InGa3AlSb5 (indium gallium aluminum antimonide) (R3m), (0001)-plane biaxial strain: +2%, cell clamped out of plane | DFT-PBEsol | energy relative to the unstrained structure 8.563 meV/atom | mean in-plane stress σ∥ (positive = tensile) 2.184 GPa
Ba2Sn3O8 (C2/m), +1.5% biaxial strain in the (001) plane | vdW-DF3-opt1 | energy relative to the unstrained structure 2.540 meV/atom | mean in-plane stress σ∥ (positive = tensile) 1.763 GPa
GaIn2AsPSb (Cm), +1.12% [100]/[010] shear strain | DFT-PBEsol | energy relative to the unstrained structure 0.243 meV/atom | shear stress τ 0.256 GPa
ZnHg2SeTe2 (Imm2), uniaxial [100] strain of -1.2% | r²SCAN+D3(BJ)+SOC | energy relative to the unstrained structure 0.655 meV/atom | uniaxial tensile stress (negative in compression) -0.580 GPa
Ga4Te3Se (P3m1), +2.25% shear strain between [0001] and [11-20] | MACE-MPA-0+D3(BJ) (machine-learned potential) | energy relative to the unstrained structure 0.621 meV/atom | shear stress τ 0.302 GPa
MgHgS2 (magnesium mercury sulfide) (P3m1), uniaxial [1-100] strain of +2.25% | r²SCAN+D3(BJ) | energy relative to the unstrained structure 1.796 meV/atom | uniaxial tensile stress (negative in compression) 1.093 GPa
monoclinic gallium sesquisulfide, (001) biaxial strain, ε = -1.2% | DFT-r2SCAN | energy relative to the unstrained structure 1.573 meV/atom | mean in-plane stress σ∥ (positive = tensile) -0.994 GPa
Ca2SSe (R-3m), (0001)-plane biaxial strain: +1.5%, cell clamped out of plane | WC | energy relative to the unstrained structure 3.831 meV/atom | mean in-plane stress σ∥ (positive = tensile) 1.883 GPa
In2GaZnAu4Ba2 (C222), (001) biaxial strain, ε = +2% | MACE-MPA-0 (machine-learned potential) | energy relative to the unstrained structure 3.340 meV/atom | mean in-plane stress σ∥ (positive = tensile) 1.055 GPa
Be2PN3 (Cmc21), -0.75% uniaxial strain along [001] | rMS-RPBEl | energy relative to the unstrained structure 0.853 meV/atom | uniaxial tensile stress (negative in compression) -4.052 GPa
LiCsGeF6 (P312), (0001) biaxial strain, ε = +1.5% | r²SCAN+rVV10 | energy relative to the unstrained structure 1.235 meV/atom | mean in-plane stress σ∥ (positive = tensile) 0.788 GPa
SrCaZrPbO6 (R3), +0.8% uniaxial strain along [1-100] | DFT-PBEsol | energy relative to the unstrained structure 0.477 meV/atom | uniaxial tensile stress (negative in compression) 1.375 GPa